Computed values

formula	symmetry	functional	result
C12H12CoN10O2	Aea2	r2SCAN+rVV10	average Bader charge of Co 1.41 e; average Bader charge of C 0.34 e; average Bader charge of O -1.26 e; average Bader charge of N -0.63 e; average Bader charge of H 0.27 e
tetragonal Pt2PdV	No. 123	DFT (r2SCAN)	maximum ρλ over the transport axes 10.3 ×10⁻¹⁶ Ω m²; transport spin polarization 47 %
hexagonal HfLa3P5	No. 193	DFT (r2SCAN)	plasma energy ħω_p 3.40 eV; root mean square (RMS) electron velocity on the Fermi surface 6.58 ×10⁵ m/s; interconnect figure of merit ρλ 30.9 ×10⁻¹⁶ Ω m²; lowest free-carrier plasma energy 1.99 eV; largest principal value of ω_p 5.17 eV; product of bulk resistivity and mean free path (ρ_0λ) along the optimal axis 16.0 ×10⁻¹⁶ Ω m²
rhombohedral Zr8C4ON3	No. 166	DFT (r2SCAN)	EFG V_zz (O) -0.64 ×10²¹ V/m²; O quadrupolar asymmetry parameter η_Q 0.00; magnitude of the O quadrupole coupling constant 0.393 MHz; position of the highest-frequency peak in the oxygen NQR spectrum 0.118 MHz; EFG V_zz (N) -0.56 ×10²¹ V/m²; N quadrupolar asymmetry parameter η_Q 0.69